formula  space group  functional  result
Mg2In2S5  R3m  r2SCAN+rVV10  mean atoms-in-molecules (AIM) basin volume for Mg 6.3 Å^3; mean atoms-in-molecules (AIM) basin volume for In 16.9 Å^3; mean atoms-in-molecules (AIM) basin volume for S 32.3 Å^3
Ba2Ca2P2S  I4/mmm  r2SCAN+rVV10  effective mass of holes in the a–b plane 1.7 m₀; effective mass of holes in the c direction 0.38 m₀